At the MACE-MPA-0 (machine-learned potential) level, the (100) surface plane of KLaNb₂O₆ (I4̄2m, no. 121) (8.5 Å film) shows a surface energy of 0.72 J/m2. According to PBEsol, the (101̄0) surface plane of Ti₅Co (P6₃/mmc, no. 194) (14.1 Å film) has a surface energy of 1.93 J/m2.